[r²SCAN] Ba4Pu3O10 (No. 139): computed energy gap = 1.11 eV